Within transition-state theory on HSE06-D3(BJ)//r²SCAN+rVV10, the etch step (*CH2)SiF(CH3)2 + HF(g) → *CH3 + SiF2(CH3)2(g) (HF breaking the last Si-C back bond) on (101) surface of α-cristobalite SiO2 with a single-silanol density of 4.9 nm⁻² (lateral cell size: 1.63 nm²) (remark: r2SCAN+rVV10 missed its lab check on barriers) is found to have a log10 of the rate of crossing the barrier in s⁻¹ (from the gas at 1 Torr, per free site, 25 °C) of -18.7, a log10 of the rate of crossing the barrier in s⁻¹ (from the gas at 1 Torr, per free site, 250 °C) of -9.5, a log10 of the rate of crossing the barrier in s⁻¹ (from the gas at 1 Torr, per free site, 600 °C) of -4.5, a log10 of the rate constant of crossing the barrier in s⁻¹ (from the adsorbed state, 25 °C) of -13.5, a log10 of the rate constant of crossing the barrier in s⁻¹ (from the adsorbed state, 250 °C) of -2.3 and a log10 of the rate constant of crossing the barrier in s⁻¹ (from the adsorbed state, 600 °C) of 3.6.

the gas-phase protolysis MoCp2Cl2 + HCOOH → Mo(HCOO)CpCl2 + CpH was studied in ωB97M-V//ωB97X-D3(BJ) (remark: this method missed its lab check on activation energies), where its activation enthalpy at 298 K (from separated reactants, singlet path) equals 146.5 kJ/mol.

Within HSE06 on r²SCAN geometries, BAs (space group F-43m) doped with Ge to 2.3×10²¹ cm⁻³ (6.25% substitution of As) (non-SOC calculation, ordered array of neutral impurities, host at its undoped r2SCAN lattice constants) (remark: not checked against measurements) is found to have a band velocity relative to the undoped band's (corrected for the array's band folding, at the Fermi surface) of 1.01, a spectral weight kept by the unfolded band (at the Fermi surface) of 85 %, a share of the band on Ge (at the Fermi surface) of 9.1 % and a share of the band on the replaced atom before doping (at the Fermi surface) of 3.5 %.

Within r²SCAN+rVV10, a surface O atom (bonded to 2 Hf, and to Ta of the adsorbate; 0.2 Å above the adsorbate-free surface's top heavy atom) beside the adsorbed product of the step Ta(NMe2)5 → Ta(NMe2)4* + NMe2* on clean m-HfO2(-111) (coverage = 0.76/nm2) (remark: the product may have lower forms) is found to have a shortest bond length O-Hf of 2.23 Å, a longest bond length O-Hf of 2.25 Å and a bond length O-Ta (to the adsorbate) of 1.98 Å.

Within BEEF-vdW on rev-vdW-DF2 geometries, an ordered monolayer of the amine C12H27N (R-NH2 → RNH2*, R = dodecyl) on bare θ-TaN(0001), Ta termination (remark: not checked against measurements; the uncoated surface has a lower, rebuilt form; a small difference, which magnifies errors) is found to have a reaction energy per added molecule (on going from 3.84 to 4.48 per nm², negative if favourable) of -1.8 eV and a reaction energy per added molecule (on going from 4.48 to 5.38 per nm², negative if favourable) of 0.2 eV.

Within rev-vdW-DF2, the band of the symmetric Ge-H stretch of GeH3 bonded to Si (2 modes per cell) at the reacting site after the step Ge2H6(g) → GeH3* + GeH3* (at two neighbouring top atoms (bare Si and bare Si)) on H-terminated Si(111) (apart from the reaction site) (slab model with a cell area of 1.2 nm²) (remark: not checked against measurements; the product may have lower forms) is found to have an infrared intensity (per cell, field normal to the surface) of 50 km/mol.

Yttrium on the aluminum site complexed with yttrium on the aluminum site (Y_Al–Y_Al) in alpha-Al2O3 (charge +2, spin 1, about C1 symmetry, nucleus: O with 3 Al at 1.85 to 1.90 Å and 1 Y at 2.15 Å, 2.28 Å from the atom with the most spin) was studied in r²SCAN on HSE06 geometries, where its quadrupole coupling eQVzz/h of ¹⁷O equals -1.97 MHz and its net spin on the atom (in its Voronoi cell) equals 0.162 electrons.

AlH3(N(CH3)3) adsorbed on Mo(110) precovered with 2.3 (Cp) per nm² (periodic surface cell of 1.75 square nanometres) was studied in optB88-vdW//rev-vdW-DF2 (remark: the same calculation in rev-vdW-DF2 missed its lab check on clean surfaces; it may split as it lands; an adsorbed state may be short-lived; the clean surface's cell may differ in width), where its change in adsorption energy from the clean surface (positive if weaker) equals 0.23 eV.

Within LAK on r²SCAN geometries, a Ga atom (bonded to 4 O; to 5 O without the defect; 2.15 Å from the defect) at interstitial H (charge -1; as a hydroxyl; nearest metals Ga at 2.2 Å, Ga at 2.2 Å, Zn at 2.4 Å, Ga at 2.9 Å and Ga at 3.1 Å) in amorphous GaZnO_x (Ga/Zn = 2/1) (remark: such values missed their lab check; a learned potential made the glass; metals trap two of the electrons) is found to have a quadrupole coupling C_Q of ⁷¹Ga of -10.1 MHz.

Within HSE06 on r²SCAN geometries, an O atom (bonded to 2 In, 1 Ga and 1 Zn; 2.86 Å from the defect) at an O vacancy (charge +2; the missing O was bonded to 2 In and 2 Zn; nearest metals Zn at 2.3 Å, In at 2.3 Å, In at 2.4 Å, Zn at 2.9 Å and Zn at 3.2 Å) in amorphous In-Ga-Zn oxide (In:Ga:Zn = 1:1:2) (remark: such values missed their lab check; a learned potential made the glass; includes a lasting rearrangement of the glass) is found to have a quadrupole coupling C_Q of ¹⁷O of 2.66 MHz.

Within ωB97X-D3(BJ), the gas-phase ZnCl2···SiH(CH3)3 adduct formed prior to ligand exchange to ZnHCl and SiCl(CH3)3 (singlet state) is found to have an entropy at 298 K and 1 bar relative to the separated reactants of -120.2 J/(mol K), a Zn-Si distance (additional bond between the two reactants) of 2.91 Å, a Zn-Si Mayer bond order (additional bond between the two reactants) of 0.16 and a total Hirshfeld charge on the first reactant's atoms of -0.15 e.

H3O⁺-mediated W–O bond hydrolysis in WO2(OH)–OWO2OH (WO3 cluster model) in aqueous solution (1 M etchant, +4 explicit H2O, hydrolytic cleavage) was studied in ωB97M-V/C-PCM//B3LYP-D4 (remark: this method missed its lab check; the change with temperature is unreliable; the vibrations don't confirm a saddle; the metal has fewer neighbors than in many solids, so may react far more easily than its film; the metal may hold too few waters; ωB97M-V's barriers on metals are below measured ones; forms with a further bridge, which can be much lower, were left out), where its log10 of the Eyring rate per bond in s⁻¹ (80 °C, 1 mol/L of etchant) equals 5.3 and its log10 of the Eyring rate per bond in s⁻¹ (160 °C, 1 mol/L of etchant) equals 6.7.

Within RPBE on rescaled r²SCAN geometries, N trapped at a vacancy in Ag in Fm-3m (remark: not checked against measurements; a site further from the vacancy may bind it more) is found to have a log10 of the vacancies per host atom needed to trap half of the N (100 °C) of -2.0, a log10 of the vacancies per host atom needed to trap half of the N (400 °C) of -1.6 and a log10 of the vacancies per host atom needed to trap half of the N (800 °C) of -1.3.

Within r2SCAN, Co migration by the vacancy mechanism in CuAl2 in I4/mcm (starting from Co on Al's site and a vacancy of Al, whose lowest pair has Co moved to Cu's site, rich limits set by the pure elements or spontaneous vacancies, ignoring other compounds) (remark: this method missed its lab check; diffusion in real samples may be far faster) is found to have an activation energy of diffusion with equilibrium vacancies (Cu-rich) of 1.81 eV and an activation energy of diffusion with equilibrium vacancies (Al-rich) of 2.05 eV.

O at a vacancy trap on the Zr sublattice of orthorhombic ZrSi2 in Cmcm was studied in r²SCAN+rVV10 on rescaled r²SCAN geometries (remark: not checked against measurements), where its log10 of the vacancies per host atom needed to trap half of the O (100 °C) equals -10.2, its log10 of the vacancies per host atom needed to trap half of the O (400 °C) equals -6.0 and its log10 of the vacancies per host atom needed to trap half of the O (800 °C) equals -4.1.

Within PBE0-D3(BJ) on r²SCAN+rVV10 geometries, the reaction La-O + NH3 → La-NH2 + H-O of one molecule with one La-O bond in La2O3 in the amorphous state (one representative bond of length 2.36 Å between the attacked La (bound to 6 O) and the departing O (bound to 4 La, at 100°, 120° and 133° to the bond)) (remark: a learned potential made the glass) is found to have a calculated gap of the cell at Γ (before the molecule comes) of 5.41 eV and a calculated gap of the cell at Γ (with the molecule beside it, before it reacts) of 5.47 eV.

polar orthorhombic (Pca21) HfO2 with In on 6.25% of the cation sites and compensating vacancies on 1.56% of the O sites ((001) film at +2% biaxial strain, one quasi-random Hf30In2O63 cell, uniform polarization reversal with oxygen crossing the cation planes, through Pbcm) was studied in r²SCAN+rVV10, where its volume per cation site (at the transition state) equals 33.28 Å³ and its calculated band gap (at the transition state) equals 3.68 eV.

Within optB88-vdW on rev-vdW-DF2 geometries, an ordered monolayer of the carboxylic acid C7HF5O2 (R-COOH → RCOO* + ½ H2, R = pentafluorophenyl) on unmodified aluminum (111) (Γ = 3.63 molecules nm⁻², 2/cell) (remark: this kind of calculation missed its lab check; such changes were mostly too negative; noisy by about 0.05 eV; a thicker slab binds a little more weakly) is found to have a change in work function on coating of 0.20 eV.

the product complex of the gas-phase ligand exchange Pt(CH3)2(cod) + BCl3 → Pt(CH3)(cod)Cl + BCl2CH3 (singlet; cod: 1,5-cyclooctadiene) was studied in ωB97X-D3(BJ), where its entropy at 298 K and 1 bar relative to the separated reactants equals -150.7 J/(mol K) and its total Hirshfeld charge on the first reactant's atoms equals 0.29 e.

The reaction Sn* + 4 F* + NMe3(g) → Sn vacancy + SnF4(NMe3)(g) at a top Sn atom (originally bonded to 5 O and 1 F) on fluorinated (110) face of rutile-phase SnO2 carrying 9.3 fluorine atoms per square nanometer (in-plane supercell area: 1.29 nm2) was studied in HSE06-D3(BJ)//r²SCAN+rVV10 (remark: not checked against measurements; sensitive to the slab's thickness), where its overall reaction energy per atom removed equals 4.28 eV.

Within DD-r²SCAN, magnesium on the germanium site (Mg_Ge) in hexagonal GeO2 (lowest-energy configuration for each charge state) (remark: not checked against measurements) is found to have a relaxation volume (charge -1, Fermi level at the valence band top) of 9.0 Å³ and a relaxation volume (charge -1, Fermi level at the conduction band bottom) of 1.4 Å³.

An N atom (in C5H15N2Sn; bonded to 2 C and Sn) of the adsorbed product of the step O-H* + SnMe(NMe2)3 → O-SnMe(NMe2)2* + HNMe2 on hydroxyl-covered wurtzite-type ZnO(0001) bearing 5.6 bridge-bonded OH groups per square nanometer (coverage = 0.92/nm2) was studied in r²SCAN on r²SCAN+rVV10 geometries (remark: the slab has an unscreened polarization field; the product may have lower forms), where its Bader charge of N (ground state) equals -1.24 e, its Bader charge of N (with the core hole, counting its charge) equals -1.18 e and its adsorbate's gain of Bader electrons with the core hole (which overstates the charge transfer) equals 0.19.

gaseous CH2CN (name: cyanomethyl radical) was studied in binary-encounter-Bethe (BEB) theory on G0W0 levels//ωB97X-D3(BJ) (remark: not checked against measurements), where its total electron-impact ionization cross section at 12 eV equals 0.0898 Å², its total electron-impact ionization cross section at 15 eV equals 0.534 Å², its total electron-impact ionization cross section at 20 eV equals 1.72 Å², its total electron-impact ionization cross section at 30 eV equals 3.64 Å², its total electron-impact ionization cross section at 50 eV equals 5.38 Å² and its total electron-impact ionization cross section at 70 eV equals 5.83 Å².

the aqueous conversion of [Hg(C2H3N3)2(H2O)3]²⁺ (distorted square pyramidal, singlet, ligand bound by 2 ring N, protonated at ring N ×2) to [Hg(C2H3N3)2(H2O)2]²⁺ (seesaw, singlet, ligand bound by 2 ring N, protonated at ring N ×2) (balanced by liquid water; ligand, in any protonation state: 1,2,4-triazole) was studied in r²SCAN-D4/SMD//B3LYP-D4 with no outer waters (remark: not checked against measurements; a structure keeps a stray imaginary mode), where its standard Gibbs energy change at 25 °C equals -10.5 kJ/mol.

Within r2SCAN, tungsten on the gold site (W_Au) in cubic Al2Au in Fm-3m (remark: not checked against measurements) is found to have a solution energy (against bulk W and bulk Au) of 3.80 eV.

SiH2CH3 adsorbed on Si-terminated CoSi2(111) carrying 3.4 preadsorbed C2H5C5H4 per nm² (periodic surface cell of 1.49 square nanometres) was studied in optB88-vdW//rev-vdW-DF2 (remark: the same calculation in rev-vdW-DF2 missed its lab check on clean surfaces; the layer has a lower arrangement that the search missed; the clean surface's cell may differ in width), where its change in adsorption energy from the clean surface (positive if weaker) equals 0.33 eV.

The lithium interstitial (Li_i) in 2H-MoSe2 was studied in HSE06 (remark: a lower state may be missing; this method missed its lab check), where its highest stable charge equals 1 e and its lowest stable charge equals 0.00 e.

the reaction Hf(CH3O)(MeCp)2N* + H* → Hf(MeCp)2N* + CH3OH* on Hf/N-terminated HfN(100) was studied in rev-vdW-DF2 (remark: a much lower path may exist), where its Hf-O distance in the transition state (breaking bond) equals 2.74 Å, its O-H distance in the transition state (forming bond) equals 1.17 Å, its magnitude of the transition state's imaginary frequency (rigid slab) equals 837 cm-1, its net Bader charge on the adsorbate in the transition state equals -0.79 e and its zero-point correction to the forward barrier equals 0.02 eV.

Within LAK on r²SCAN geometries, a Zn atom (bonded to 4 O; 2.48 Å from the defect) at interstitial H (charge -1; as a hydroxyl; nearest metals Zn at 2.3 Å, Zn at 2.3 Å, Zn at 2.5 Å, Zn at 2.5 Å and In at 2.6 Å) in amorphous InZnO_x (In/Zn = 1/5) (remark: such values missed their lab check; a learned potential made the glass; it may ionize in a larger cell; metals trap two of the electrons, and in HSE06 such forms are almost never as stable as charge +1; the sign means little, as η is near 1) is found to have a quadrupole coupling C_Q of ⁶⁷Zn of 17.2 MHz.

the reaction Si2Cl6* → SiCl2SiCl3* + Cl* on Si-terminated C54-TiSi2(111) precovered with 1.7 C6H6 per nm² (1.82 nm² cell) was studied in harmonic transition-state theory on optB88-vdW//rev-vdW-DF2 (remark: the same calculation in rev-vdW-DF2 missed its lab check on clean surfaces' barriers; may be too fast, as any rise to the separated fragments isn't counted), where its log10 of the forward rate constant in s⁻¹ (200 °C) equals 8.5, its log10 of the forward rate constant in s⁻¹ (300 °C) equals 9.1, its log10 of the forward rate constant in s⁻¹ (400 °C) equals 9.6 and its log10 of the reaction probability per collision from the gas (300 °C, if the layer doesn't block it) equals -0.2.

The band of the C-C stretch of CH3 bonded to C (mixed with the C-C stretch of C bonded to three C and Ru; the lower in wavenumber of 2 such; one mode per cell) at the reacting site after the step Ru(dmbd)(CO)3 → Ru(dmbd)(CO)2* + CO (dmbd = 2,3-dimethylbutadiene) on β-Si3N4(0001) with 6.0 NH2 and 6.0 NH per nm² (1.5 nm² cell) was studied in PBEsol (remark: such values missed their lab check in r2SCAN+rVV10; the product may have lower forms), where its harmonic wavenumber equals 722 cm-1.

A silicon-site vacancy complexed with vanadium on the silicon site in 4H-SiC in P6_3mc (Si(h) and Si(k) sites, total magnetization 1 μ_B (q = 0) and 2 μ_B (q = -1)) was studied in HSE06 (remark: the same atoms are lower as another defect; the spin is unsure; may be a broken-symmetry spin state; such energies were too low in their lab check), where its vertical emission energy if radiative (electron capture at charge 0) equals 1.32 eV, its vertical photoionization energy (electron release from charge -1) equals 1.85 eV, its vertical emission energy if radiative (hole capture at charge -1) equals 1.29 eV and its vertical photoionization energy (hole release from charge 0) equals 1.82 eV.